According to ωB97M-V//ωB97X-D3(BJ), dissociative electron ionisation of an isolated AlH(SH) molecule into Al(SH)⁺, atomic hydrogen and 2 outgoing electrons (remark: not checked against measurements) has a thermochemical threshold energy at 0 K of 10.19 eV.
At the ωB97M-V//ωB97X-D3(BJ) level, the gas-phase dissociative ionization e⁻ + HfF(OH)2 → Hf(OH)2⁺ + F + 2 e⁻ (remark: not checked against measurements) shows a thermochemical threshold energy at 0 K of 13.23 eV.
According to ωB97M-V//ωB97X-D3(BJ), the reaction Hf(GeH3)Cl3(g) + e⁻ → Hf(GeH3)Cl2⁻(g) + Cl(g) (remark: not checked against measurements; a ground state's spin is unsure; spin-contaminated) has a thermochemical threshold energy at 0 K of 4.00 eV.
According to PBE0-D3(BJ)//ωB97X-D3(BJ), the gas-phase dissociative ionization e⁻ + Ga(hfac) → Ga⁺ + hfac + 2 e⁻ (hfac: hexafluoroacetylacetonato) (remark: not checked against measurements) has a thermochemical threshold energy at 0 K of 10.59 eV.
At the B2GP-PLYP-D3(BJ)//ωB97X-D3(BJ) level, the gas-phase dissociative electron attachment e⁻ + HfF(NMe2)3 → Hf(NMe2)3 + F⁻ (remark: not checked against measurements) shows a thermochemical threshold energy at 0 K of 3.75 eV.
At the PBE0-D3(BJ)//ωB97X-D3(BJ) level, electron-impact ion-pair formation from gas-phase WF2(NH2) yielding WF2⁺ and NH2⁻ (remark: not checked against measurements; a ground state's spin is unsure) shows a thermochemical threshold energy at 0 K of 11.73 eV.
According to CCSD(T)//ωB97X-D3(BJ), the gas-phase dissociative ionization e⁻ + AlCl2(NHMe) → AlCl2⁺ + NHMe + 2 e⁻ (remark: not checked against measurements) has a thermochemical threshold energy at 0 K of 12.14 eV.
According to CCSD(T)//ωB97X-D3(BJ), the process SiHFClI(g) + e⁻ → SiFClI(g) + H⁺(g) + 2e⁻ (remark: not checked against measurements) has a thermochemical threshold energy at 0 K of 17.49 eV.
At the CCSD(T)//ωB97X-D3(BJ) level, the gas-phase dissociative electron attachment e⁻ + SiEt2Cl → SiEt2 + Cl⁻ (remark: not checked against measurements) shows a thermochemical threshold energy at 0 K of 0.22 eV.
According to r2SCAN-D4//ωB97X-D3(BJ), the gas-phase ion-pair formation e⁻ + BMe2(SiCl3) → BMe2⁺ + SiCl3⁻ + e⁻ (remark: not checked against measurements) has a thermochemical threshold energy at 0 K of 6.93 eV.
According to ωB97M-V//ωB97X-D3(BJ), the gas-phase dissociative ionization e⁻ + Ti(NH2)(NMe2)2 → Ti(NMe2)2 + NH2⁺ + 2 e⁻ (remark: not checked against measurements) has a thermochemical threshold energy at 0 K of 15.24 eV.
At the PBE0-D3(BJ)//ωB97X-D3(BJ) level, the gas-phase dissociative ionization e⁻ + SnMe3(OAc) → SnMe3 + OAc⁺ (rearranged) + 2 e⁻ (remark: not checked against measurements) shows a thermochemical threshold energy at 0 K of 11.80 eV.
At the PBE0-D3(BJ)//ωB97X-D3(BJ) level, the F-loss channel giving C2HF⁻ in DEA to gaseous CF2=CH (parent molecule: 2,2-difluorovinyl radical) (remark: not checked against measurements) shows a thermochemical threshold energy at 0 K of 3.07 eV.
At the CCSD(T)//ωB97X-D3(BJ) level, the process RuBr4(g) + e⁻ → RuBr3(g) + Br⁺(g) + 2e⁻ (remark: not checked against measurements) shows a thermochemical threshold energy at 0 K of 13.71 eV.
At the ωB97M-V//ωB97X-D3(BJ) level, the gas-phase dissociative ionization e⁻ + Ti(allyl)Cl3 → Ti(allyl)Cl2⁺ + Cl + 2 e⁻ (remark: not checked against measurements) shows a thermochemical threshold energy at 0 K of 11.06 eV.
According to r2SCAN-D4//ωB97X-D3(BJ), the electron-impact fragmentation of WCl4Br gas into the cation WCl3Br⁺ and the atomic anion Cl⁻ (remark: not checked against measurements) has a thermochemical threshold energy at 0 K of 7.21 eV.
According to CCSD(T)//ωB97X-D3(BJ), the process RuH2Cl2(g) + e⁻ → RuHCl2(g) + H⁺(g) + 2e⁻ (remark: not checked against measurements) has a thermochemical threshold energy at 0 K of 16.06 eV.
At the B2GP-PLYP-D3(BJ)//ωB97X-D3(BJ) level, the gas-phase dissociative electron attachment e⁻ + PtMe3(OH) → PtMe2(OH) + CH3⁻ (remark: not checked against measurements) shows a thermochemical threshold energy at 0 K of 2.24 eV.
According to PBE0-D3(BJ)//ωB97X-D3(BJ), the gas-phase dissociative electron attachment e⁻ + TaF5(py) → TaF4(py)⁻ + F (py: pyridine) (remark: not checked against measurements; a ground state's spin is unsure) has a thermochemical threshold energy at 0 K of 4.98 eV.
According to PBE0-D3(BJ)//ωB97X-D3(BJ), the electron-impact fragmentation of PH2(OH) gas into the cation PH(OH)⁺ and the atomic anion H⁻ (remark: not checked against measurements) has a thermochemical threshold energy at 0 K of 10.99 eV.
According to B2GP-PLYP-D3(BJ)//ωB97X-D3(BJ), the gas-phase dissociative electron attachment e⁻ + Pt(CO)2(SMe2) → Pt(CO)2⁻ + Me2S (remark: not checked against measurements) has a thermochemical threshold energy at 0 K of -0.03 eV.
According to B2GP-PLYP-D3(BJ)//ωB97X-D3(BJ), the gas-phase ion-pair formation e⁻ + GaMeI2 → GaMeI⁺ + I⁻ + e⁻ (remark: not checked against measurements) has a thermochemical threshold energy at 0 K of 6.85 eV.
At the PBE0-D3(BJ)//ωB97X-D3(BJ) level, dissociative electron attachment to gas-phase BaF yielding F⁻ and Ba (remark: not checked against measurements) shows a thermochemical threshold energy at 0 K of 2.78 eV.
At the r2SCAN-D4//ωB97X-D3(BJ) level, the gas-phase dissociative ionization e⁻ + B(SMe)3 → B(SMe)2 + SMe⁺ + 2 e⁻ (remark: not checked against measurements) shows a thermochemical threshold energy at 0 K of 13.05 eV.